Simulation summary

harmonic transition-state theory on RPBE//rev-vdW-DF2 run on dissociation of adsorbed SiCl2I2 into SiClI2* and Cl* on Si-terminated CoSi2(111) finished: log10 of the reverse rate coefficient in s⁻¹ per surface site at 300 °C, for unit coverages of the reacting species = -1.3, log10 of the probability of reaction per surface impingement from the gas at 300 °C = -17.4
r2SCAN-D4//ωB97X-D3(BJ) run on gas-phase dissociative electron attachment e⁻ + MoCp2Cl → MoCp2⁻ + Cl (remark: not checked against measurements) finished: thermochemical threshold at 0 K = 3.06 eV